Calculations on L12 lanthanum tristannide (Pm-3m) with HSE06 (remark: not checked against measurements; the lattice has imaginary phonons at 295 K in one or more functionals) yield a specific Sharvin conductance, (001) plane of 0.784 ×10¹⁵ S/m², a specific Sharvin conductance, (110) plane of 0.765 ×10¹⁵ S/m², a specific Sharvin conductance, (111) plane of 0.761 ×10¹⁵ S/m² and a ⟨G/A⟩ in the ballistic limit, averaged over all plane normals of 0.776 ×10¹⁵ S/m².
With PBE0-D3(BJ), we obtain for gaseous [AlMe2Br]2 a molecular dipole moment of 0.00 D, an E_HOMO of -7.59 eV, a computed frontier orbital energy gap of 7.09 eV, a ZPE of 383.5 kJ mol⁻¹, a S°(298 K) of 534 J/(mol K) and a wavenumber of the strongest IR-active mode in the harmonic approximation of 723 cm^-1.
Calculations on an ordered monolayer of the phosphonic acid C11H25O3P (R-PO(OH)2 → RPO3H* + ½ H2, R = undecyl) on (110) face of bare molybdenum (4.77 molecules per nm², 1 per cell) with rev-vdW-DF2 yield a number of gauche defects in the tails of 0 per cell, an average number of bonds to the surface of 3 per molecule and a mean bond length between adsorbate O and surface Mo of 2.26 Å.
Calculations on the gas-phase reaction V(SiMe3)Cl3 → VCl3 + SiMe3 with PBE0-D3(BJ) (remark: not checked against measurements) yield a BDE at 298 K of 156.4 kJ mol⁻¹ and a ΔrS(298 K, 1 bar) of 171 J/(mol K).
Calculations on CF2 adsorbate on a clean InP(110) substrate (coverage 0.68 per nm², intact) with rev-vdW-DF2//r²SCAN+rVV10 (remark: the same calculation in r2SCAN+rVV10 missed its lab check; a bond of the surface opens) yield an adsorption energy (negative if bound) of -1.21 eV.
With PBEsol in Quantum ESPRESSO on r²SCAN+rVV10 geometries, we obtain for a shorted metal/Al0.67Sc0.33N/metal structure ((0001)-oriented wurtzite film, Re(0001) electrodes) (8 cation planes thick, ordered alloy with zigzag chains of the rarer cation, hcp Re strained to fit the film, abrupt single-domain model) (remark: not checked against measurements) an out-of-plane electric field in the film (negative when opposite to the polarization) of 0.7 MV/cm.
Calculations on the gas-phase reaction Bi(NEtMe)3 + NH3 → Bi(NH2)(NEtMe)2 + HNEtMe with transition-state theory on PBE0-D3(BJ) (remark: not checked against measurements; the barrier from the reactants' complex may be much higher) yield a base-10 logarithm of the per-molecule reaction rate in s⁻¹ at 200 °C and p(co-reactant) = 100 Pa of -3.3, a base-10 logarithm of the per-molecule reaction rate in s⁻¹ at 300 °C and p(co-reactant) = 100 Pa of -2.3 and a base-10 logarithm of the per-molecule reaction rate in s⁻¹ at 400 °C and p(co-reactant) = 100 Pa of -1.6.
Calculations on the gas-phase reaction CH3 → CH2 + H with a collision-limit estimate on PBE0-D3(BJ) with Lindemann falloff (remark: not checked against measurements) yield a log10 of the upper limit to the rate constant in s⁻¹ at 300 °C in 100 Pa of N2 of -29.8.
With optB88-vdW//rev-vdW-DF2, we obtain for the reaction Al(CH3CH(CH2)CH3)2(Me-amd)* → Al(CH3CH(CH2)CH3)2* + Me-amd* on Al-terminated RuAl(100) (Me-amd: N,N'-dimethylacetamidinate) (remark: this method puts whole depositions too far uphill) a ΔE_rxn (species adsorbed separately) of -0.09 eV.
Calculations on 4H-SiC (P63mc) doped with antimony to 1.3×10²¹ cm⁻³ (2.78% of the silicon sites) (periodic array of neutral dopants, site beside 4 C (quasi-cubic), at the undoped r2SCAN lattice, site symmetry 3m) with r2SCAN (remark: not checked against measurements; another form is close in energy, and other methods may prefer it) yield a difference in Fermi level depth in the conduction band (with SOC minus without, undoped host, rigid bands, equal electron count) of 0.000 eV.
Calculations on an O atom (bonded to Ru, and to Zr of the surface; one of 2 alike) of intact adsorbed RuO4 on hydroxylated monoclinic ZrO2(-111), with 4.5 bridging OH per nm² (coverage 0.75 per nm²) with r²SCAN ΔSCF on r²SCAN+rVV10 geometries (remark: its lab check passed, but had no case like this; a bond of the surface opens) yield an initial-state contribution to the substrate-referenced oxygen 1s binding-energy shift of 1.48 eV.
With HISS, we obtain for an O vacancy near the interface of amorphous SiO2 on amorphous InGaZnO4 (model 2) (5.4 Å into the amorphous SiO2 from interface 1, total charge 0, reaction: Si-Si + a free H atom → Si• + H-Si, or a bridge of H) (remark: one path at one site in one model; the start was held apart, and is no minimum; not checked against measurements) an energy of the final state relative to the initial state of -1.06 eV.
Calculations on the aqueous cleavage of the Si-H bond of SiH3-H by water (3 further explicit waters, in pure water, direct path with no adduct) with DLPNO-CCSD(T)/CBS//B3LYP-D4 plus ωB97M-V/SMD solvation (remark: this method missed its lab check; the change with temperature is unreliable) yield a log10 of the reaction rate per bond in 1/s from the Eyring equation for pure water at 80 °C of -9.7 and a log10 of the reaction rate per bond in 1/s from the Eyring equation for pure water at 160 °C of -6.9.
Calculations on the Σ5 (210)[001] symmetric tilt grain boundary in fcc Cu (pulled along its normal at 0 K with the lateral lattice held, 30-site bicrystal 3.6 Å across at its narrowest with boundaries 12 Å apart, 450 eV cutoff, strain counted from the clean bicrystal's length, tension positive) with PBEsol (remark: not fully relaxed) yield a normal stress under 21.75% tensile strain of 14.6 GPa, a normal stress under 22.5% tensile strain of 15.1 GPa and a normal stress under 24% tensile strain of 14.5 GPa.
Calculations on a Li substitutional (LiRu) in ruthenium (P63/mmc) with LAK + defect scattering theory yield an orientationally averaged specific residual resistivity (dilute limit) of 6.38 μΩ cm per at.%.
Calculations on gaseous PFBr⁺ (singlet, cation of: bromofluorophosphorus) with ωB97X-D3(BJ) yield a zero-point vibrational energy (ZPVE) of 0.113 eV.
With r2SCAN, we obtain for oxygen vacancy near the a-HfO2/a-In3GaZn2O8 interface (6.4 Å into the amorphous In3GaZn2O8 from interface 1, at a site bonded to 1 Ga + 2 In + 1 Zn, Fermi level at the VBM of amorphous In3GaZn2O8, against O2 molecules) (remark: one site in one model; not converged with the cell's size; not checked against measurements) a formation energy of the +1 charge state of 2.57 eV.
With scalar-relativistic LDA, we obtain for an isolated pair of neutral Ca and Sn atoms (lowest electronic state found, head-on collision, by centre-of-mass energy) (remark: not checked against measurements) a distance of closest approach r_0 at E = 1 eV of 2.154 Å, a distance of closest approach r_0 at E = 3 eV of 1.984 Å, a distance of closest approach r_0 at E = 10 eV of 1.701 Å, a distance of closest approach r_0 at E = 30 eV of 1.427 Å, a distance of closest approach r_0 at E = 100 eV of 1.119 Å and a distance of closest approach r_0 at E = 300 eV of 0.841 Å.
With r2SCAN, we obtain for gallium nitride (P63mc) (wurtzite structure, in hydrostatic tension) (remark: not checked against measurements; the crystal gives way abruptly) an ideal hydrostatic tensile strength (first maximum of the true stress) of 31.0 GPa and a mean linear strain ε_eng at σ_peak of 12.5 %.
Calculations on the reaction [C4H9O3P]H* + Hf(NMe2)4 → [C4H9O3P]Hf(NMe2)3* + HNMe2 (Hf(NMe2)4 = tetrakis(dimethylamido)hafnium) at a full inhibitor layer of butylphosphonic acid (bound by BuPO3H2 + OH* → PC4H10O3* + H2O; 0.7 per nm²) on amorphous SiO2 with a methylated surface, used as a model of SiOCH, having 2.8 Si-CH3 and 1.4 OH per square nanometer (1.45 nm² cell, gas at 10 Pa) with transition-state theory on r²SCAN+rVV10 (remark: not checked against measurements; from a constrained structure, not a true saddle; one patch of a glass that a learned potential made; the slab may have a lower form; with estimated vibrations) yield a log10(A / s⁻¹) for the reaction from the adsorbed state at 250 °C of 9.9, a log10 of the rate constant from the adsorbed state in s⁻¹ at 250 °C of 12.4, a log10 of the reverse rate constant in s⁻¹ at 250 °C of -3.1 and a base-10 logarithm of the reactive sticking coefficient, 250 °C of -0.5.
Calculations on an O atom (bonded to 3 Ga; 3.49 Å from the defect) at interstitial H (charge -1; as a hydroxyl; nearest metals Ga at 2.5 Å, In at 2.6 Å, Ga at 2.7 Å, Ga at 3.0 Å and Ga at 3.1 Å) in amorphous In-Ga oxide (In:Ga = 1:5) with r2SCAN (remark: such values missed their lab check; a learned potential made the glass; metals trap two of the electrons, and in HSE06 such forms are almost never as stable as charge +1) yield a ¹⁷O C_Q of -5.09 MHz and a η_Q of 0.76.
Calculations on the etch step SF4(g) → F (on 1 Ti) + SF3 (on 1 O and 1 Ti) (SF4 breaking its S-F bond) on bare (001) face of tetragonal-phase SrTiO3, terminated by a TiO2 plane (1.21 nm² cell) with ωB97M-V//r²SCAN+rVV10 (remark: not checked against measurements) yield a reaction energy from the separated reactants to the product of -1.94 eV.
Calculations on an interstitial Cu atom (Cu(i)) in silicon (charge +1, no free-carrier scattering, 1e20 defects/cm³, 300 K, relaxation-time approximation) with r²SCAN + T-matrix and Boltzmann transport (remark: this method missed its lab check on dopants that give free carriers; rough, as an atom is too loosely held to be harmonic) yield a 50% accumulation frequency of the lattice thermal conductivity of 3.0 THz and a Λ_ph at 50% cumulative κ_ph of 160 nm.
Calculations on N on O's site in amorphous InGaZnO4 of low density (5.24 g/cm³) (Fermi level at the conduction band minimum, against ½N2 and ½O2) with HSE06 (relaxed in HSE06) (remark: a learned potential made the glass; not checked against measurements, and a related check on crystals missed) yield a σ(E_f) over sites, q = +1 of 0.38 eV, a σ(E_f) over sites, q = 0 of 0.16 eV and a σ(E_f) over sites, q = -1 of 0.33 eV.